Computed values

palladium phosphide Pd8P (Pnma, no. 62), (0 1 0) facet by r²SCAN -> surface energy γ 1.53 J m-2